Ta(CH3C(CH2)(CH3)N)(N(CH3)2)3 adsorbed on Al-terminated Al3Ta(110) was studied in rev-vdW-DF2 (remark: some starts fell apart, so it may be short-lived), where its closest Ta(ads)–Al(surf) contact equals 2.87 angstrom, its shortest bond from adsorbate Ta to surface Ta equals 2.99 angstrom, its closest C(ads)–Al(surf) contact equals 2.02 angstrom, its closest N(ads)–Al(surf) contact equals 1.96 angstrom, its intramolecular C–C bond length of the adsorbed species equals 1.54 angstrom and its longest Ta–N bond in the adsorbed species equals 2.34 angstrom.